Calculated properties

ScKSe2 (R3m, No. 160) / RPA@r2SCAN / E_f -1.72 eV/atom
Bi4Sb2S3 (P-3m1, No. 164), +1.5% (0001) biaxial strain / HSE06+D3 / volume per atom 28.9 Å^3/atom
BaPdZnIn (R3m, No. 160) / r²SCAN / minimum optical phonon frequency ω_min at the Γ point (imaginary modes negative) 58.98 cm^-1
Al4NAs3 (Amm2, No. 38), +0.5% (001) biaxial strain / mBEEF (remark: doubtful: the average over energy may be far from the value at the Fermi level itself, and can even change the other way) / density of electronic states g(E) within roughly 0.2 eV on either side of the Fermi level 0.059 states/eV per atom